Simulation summary

r2SCAN gives PrLuO₃ (Pnma, no. 62) (remark: without LO-TO splitting) a top optical phonon of 639 cm-1.
PBEsol predicts that skutterudite LaRu₄As₁₂ has a mean linear thermal expansion at 300 K in the full quasi-harmonic approximation by PBEsol of 8.7 10⁻⁶/K and a share of the other modes' expansion at 300 K that stiffening modes cancel, by PBEsol of 0.0 %.
r²SCAN, for the best-conducting or the mean polarisation predicts that SrRh₄Ga₆ (P6̄m2, no. 187) has an energy of the lowest plasmon for the best-conducting or the mean polarisation of 14.50 eV.
the learned potential PET-OMATPES, at its own relaxed structure and not DFT's gives YNi₂In₃Te₂ (P3̄m1, no. 164) a volume in a learned potential, at its own relaxed structure of 26.42 Å³ per atom, a formation energy in a learned potential, at its own relaxed structures of -0.526 eV per atom and an energy above rivals in a learned potential, at its own relaxed structures of 187 meV per atom.
linear response in PBEsol gives SrAg₂In (Pmma, no. 51) an electron-phonon coupling λ of 0.39.
r2SCAN gives CaYAl₂Si₂ (P6̄m2, no. 187) a density of 3.13 g/cm³, an energy above competing phases of 24 meV/atom, a cohesive energy of 4.32 eV/atom and a states at Fermi level of 0.34 per eV per atom.
HSE06 gives PtO2 (C2/m) a calculated least direct gap of 2.54 eV.
r2SCAN gives Bi₂Sb₂Se₃ (R3̄m, no. 166) a net moment of 0.00 μB/atom.
optB86b-vdW gives MgPdI₆ (P312, no. 149) an energy of formation of -0.45 eV/atom.
DD-r²SCANH with spin-orbit coupling predicts that Cd(OH)Br (P21/c) has an excess of the least direct gap over the band gap by DD-r2SCANH of 0.03 eV.
r2SCAN gives Li₂AlBS₄ (I4̄, no. 82) a volume of 17.4 Å³/atom.
r²SCAN+rVV10 predicts that La₃H₇ (P3̄m1, no. 164) has a highest plasma frequency of any direction of 3.03 eV and a difference between the highest and the lowest plasma frequency of 1.45 eV.
r²SCAN+rVV10 gives Cs₄MgGe₃Cl₁₂ (R3m, no. 160) a calculated band gap of 2.18 eV.
r2SCAN predicts that monoclinic fergusonite LuNbO₄ has an electronic permittivity by r2SCAN of 4.62.
r2SCAN predicts that LiTaB₄ (P6/mmm, no. 191) has an energy of formation of -0.54 eV/atom.
HSE06 predicts that TlI₃ (C2/m, no. 12) has a calculated least direct gap of 1.56 eV.
optB86b-vdW predicts that Zr2HI3Br3 (Amm2) has a density of 4.81 g/cm³, an energy above competing phases of 65 meV/atom and a states at Fermi level of 0.15 per eV per atom.
r²SCAN+rVV10 gives Na₂MgP (P4/nmm, no. 129) a least plasma energy over polarisations of 0.52 eV, a share of sunlight that a flat surface absorbs of 66 %, a plasmonic quality −ε1/ε2 at 633 nm of 0.00 and a reflectance at 633 nm of 26 %.
r2SCAN gives HfTaCN (R3m, no. 160) a density of 14.00 g/cm³, a cohesive energy of 7.92 eV/atom and a states at Fermi level of 0.29 per eV per atom.
r²SCAN+rVV10 gives La₂Br (P3̄m1, no. 164) a net moment of 0.25 μB/atom.
r2SCAN predicts that AlTaO4 (C2/m) has an electronic permittivity of 3.65, a lowest optical vibration at Γ of 97 cm⁻¹ and a highest vibration at Γ, with the longitudinal shift of 1054 cm⁻¹.
When LiF (Fm-3m) is measured, the band gap is 13.7 eV (single crystal, direct). HSE06 predicts that zinc blende LiF (F4̄3m, no. 216) has a calculated least direct gap of 10.11 eV.
r2SCAN predicts that NaBaAlH₆ (F4̄3m, no. 216) (remark: without LO-TO splitting) has a top optical phonon of 1546 cm-1.
r²SCAN+rVV10 gives Ba2InTaO6 (Fm-3m) a calculated band gap of 4.81 eV.